transition-state theory on r2SCAN+rVV10 predicts that the reaction O-H* + InCp → O-In* + CpH (InCp = (cyclopentadienyl)indium) on amorphous HfO$_2$ with 6.7 OH per 100 Å² of surface (10 Pa gas pressure, 1.19 nm² cell) (remark: not checked against measurements; one patch of a glass that a learned potential made) has a Arrhenius activation energy of desorption of the gaseous product (250 °C) of 0.36 eV, a log10 of the prefactor of desorption of the gaseous product in s⁻¹ (250 °C) of 16.0 and a log10 of the rate constant of desorption of the gaseous product in s⁻¹ (250 °C) of 12.5.
transition-state theory on rev-vdW-DF2//r2SCAN+rVV10 predicts that the reaction O-H* + Ni(dmap)2 → O-Ni(dmap)* + Hdmap (Ni(dmap)2 = bis(1-dimethylamino-2-propoxo)nickel) on methylated a-SiO$_2$ (SiOCH model) with 2.8 Si-CH$_3$ and 1.4 OH per nm² (10 Pa gas pressure, 1.45 nm² cell) (remark: not checked against measurements; one patch of a glass that a learned potential made; the slab may have a lower form) has a Arrhenius activation energy of desorption of the gaseous product (250 °C) of 0.87 eV and a log10 of the rate constant of desorption of the gaseous product in s⁻¹ (250 °C) of 11.1.